First-principles data

1. amorphous InGaZnO4 of low density (5.53 g/cm³), O atom (bonded to 3 Ga at 1.88 to 1.92 Å), defect-free, quenched sample 7: r²SCAN with semicore states (remark: such values missed their lab check; a learned potential made the glass) quadrupole coupling C_Q of ¹⁷O 5.47 MHz